DFT results

LiLaB<sub>2</sub>O<sub>5</sub> [C222<sub>1</sub>] | HSE | calculated E<sub>g</sub>: 6.9 eV
CaHg<sub>2</sub>CdF<sub>6</sub> [P4/nmm] | GGA-PBEsol | crystal density: 7.26 g/cm^3
Th<sub>4</sub>Ir<sub>4</sub>Pd<sub>3</sub>Pt [Pmmm] | r²SCAN | magnetic moment per atom: 0.0 μ_B/atom
NaLaNiRuO<sub>6</sub> [R3] | r2SCAN+U | crystal density: 6.01 g/cm^3 | density of states at the Fermi energy: 0.47 per eV per atom